Calculations on the 11 O atoms (those within 4 Å of the defect) at interstitial H (charge -1; as H on metal; nearest metals In at 1.8 Å, Ga at 3.0 Å, Ga at 3.0 Å, In at 3.0 Å and Zn at 3.1 Å) in amorphous InGaZnO4 of low density (4.75 g/cm³) with DFT (r2SCAN) (remark: not checked against measurements; a learned potential made the glass; usually not the lowest form at this charge; without the cell's charged background, about 0.2 eV higher per unit of positive charge) yield an initial-state contribution to the mean oxygen 1s binding-energy shift from the same atoms in the absence of the defect of -0.23 eV.